1. Mg replacing W at the (112)[1-10] STGB in C11b WSi2, one solute atom per 0.82 nm²: r2SCAN (remark: not checked against measurements) segregation energy from a substitutional site in bulk WSi2 (negative if bound) (most stable site) -1.27 eV